Simulation summary

When Ba3La2Sb4 in C2/c, #15 is calculated with r2SCAN, the energy of formation is -1.39 eV per atom. When WFeBi2 in C2/m, #12 is calculated with r2SCAN+rVV10, the energy of formation is 0.23 eV per atom. When GdPaO4 in R-3m, #166 is calculated with r2SCAN, the energy of formation is -3.97 eV per atom. When Nb5Si2 in P21/m is calculated with r2SCAN, the energy of formation is -0.56 eV per atom. We ran r2SCAN on MgGa2TiO6 in R3, #146 and found that its energy of formation is -2.63 eV per atom. When Mg2SnPBr3 in P-3m1 is calculated with r2SCAN+rVV10, the energy of formation is -1.10 eV per atom. When infinite-layer SrFeO2 in P4/mmm, #123 is calculated with r2SCAN+U, the energy of formation is -2.31 eV per atom. We ran r2SCAN on NaOsSiO5 in C2/c, #15 and found that its energy of formation is -2.04 eV per atom. When SrInAlO4 in P2_1/m, #11 is calculated with r2SCAN, the energy of formation is -2.71 eV per atom. We ran HSEsol on Fr2CuAlF6 in C2/m, #12 and found that its energy of formation is -2.89 eV per atom. When Ba3Fe4O9 in Im-3, #204 is calculated with r2SCAN+U, the energy of formation is -2.22 eV per atom. When In2O in P-3m1 is calculated with r2SCAN+U, the energy of formation is -0.80 eV per atom. When Hf4PtSi5 in C2/m, #12 is calculated with r2SCAN, the energy of formation is -0.82 eV per atom. When Ru3Se5F2 in P2_1, #4 is calculated with r2SCAN+rVV10, the energy of formation is -0.85 eV per atom. We ran r2SCAN on Be23Si5N22 in Pmm2 and found that its energy of formation is -1.25 eV per atom. We ran r2SCAN on Fe3Co3Ir2 in Amm2, #38 and found that its energy of formation is -0.10 eV per atom.